Computed values

formula & space group & method & remark & energy of mixing from PbS2 and SnS2 in the Pa-3 structure [meV/atom] \\
\hline
SnPbS4 & P21/c & r2SCAN+rVV10 & doubtful: the cell and its end members may not have kept one structure & -1.612 \\
Sn3PbS8 & R-3 & r2SCAN+rVV10 & doubtful: the cell and its end members may not have kept one structure & -1.172 \\
SnPb3S8 & R-3 & LC-ωPBE & doubtful: it includes the strain energy of another functional's geometry & 0.587 \\